First-principles data

| Crystal | Method | log10 of the coated area fraction on the slower surface |
|---|---|---|
| SiMe3(NMe2), 200 °C | B3LYP-D3(BJ) energies with OrbMol vibrations in transition-state theory and a hole-coating simulation | -8.81 |